First-principles data

| compound | case | theory | remark | transition-state destabilisation relative to the clean surface, both energies referenced to the gas (positive = less stable) [eV] |
|---|---|---|---|---|
| reaction CH3CH(CH3)OH* → CH3CH(CH3)O* + H* on Ru(0001) precovered with 1.3 DMPD per nm² | 1.59 nm² cell, dmpd: 2,4-dimethylpentadienyl | RPBE//rev-vdW-DF2 | the clean surface's cell may differ in width | 0.04 |